Simulation summary

tetragonal B2Al3N4P (No. 119)
functional: LDA
ΔHf: -1.34 eV/atom

hexagonal Ni3N
functional: LDA
ΔHf: -0.18 eV/atom

orthorhombic MgLa2O4 (No. 64)
functional: MS1
ΔHf: -3.33 eV/atom

rhombohedral Pd3AuSn6 (No. 166)
functional: PBEsol
ΔHf: -0.41 eV/atom